Computed values

orthorhombic Ta-Nb-Au compound TaNbAu (Ima2, No. 46)
functional: MACE-MPA-0 (machine-learned potential)
mean atomic volume: 18.4 Å3/atom

Sr-Mg-Pt-Ga compound SrMg₂PtGa, thin (100)-oriented layer, around 9 angstroms thick, outermost gallium swapped out for aluminum
functional: PBEsol
theoretical bandgap: 0.00 eV